First-principles data

[r²SCAN with spin-orbit coupling] lead chlorobromide (space group Pnma): spin splitting at the valence edge in r2SCAN = 0.000 meV, Rashba coefficient of the valence edge in r2SCAN = 0.00 eV Å, spin splitting at the conduction edge in r2SCAN = 0.000 meV, Rashba coefficient of the conduction edge in r2SCAN = 0.00 eV Å, valley splitting of the valence edge in r2SCAN = 0.000 meV